DFT results

formula  space group  method  result
LaAgAu₃  Imm2, no. 44  PBEsol  E_form -0.48 eV atom⁻¹
CsKAuSb  Ama2, no. 40  MACE-MPA-0 (machine-learned potential)  Debye temperature ΘD from the average sound velocity 109.7 K